DFT results

We ran GGA-PBEsol on a neutral Zr vacancy in intermetallic HfZrV4 [F-43m, #216] (24-atom cell, μi = μi(pure element)) and found that its defect formation enthalpy ΔHf is 3.87 eV.

We ran r²SCAN on the (11-20) surface of V4InAlC2 [P-6m2] (7.3 Å film) and found that its N(E) within ~0.2 eV of EF is 0.659 states/eV per atom.

When Ba3BiNa3Sb2 [P-62m, #189] is calculated with GGA-PBEsol, the formation energy is -0.85 eV atom⁻¹.

We ran HISS on the (010) facet of HfNb2TiO8 (hafnium niobium titanium oxide) [Imm2, #44] (10.1 Å thick film) and found that its N(E) within ~0.2 eV of EF is 0.295 states/eV per atom.

When a neutral Hg vacancy (site 2 of 2) in Hg2S5SeZn4 [P3m1, #156] (36-atom cell, μi = μi(pure element)) is calculated with LDA (remark: doubtful: it includes the strain energy of another functional's geometry), the defect formation enthalpy ΔHf is 2.56 eV.

We ran MEAM (force field) on intermetallic Co2Ni3 [C2/m, #12] and found that its Debye temperature derived from elastic moduli is 475.5 K.

When As-site Te in AsNb5P5Ta [P1, #1] (1/4 substitution) is calculated with r²SCAN, the lattice parameter a is 3.361 angstrom, the b is 3.370 angstrom, the c lattice constant is 17.48 angstrom, the average nearest-neighbor distance at the 6-coordinate dopant site is 2.696 angstrom and the relative change in volume per atom is 0.930 %.

When Ag2F4ORuS [Cm, #8] is calculated with r²SCAN+rVV10, the formation energy is -1.15 eV atom⁻¹.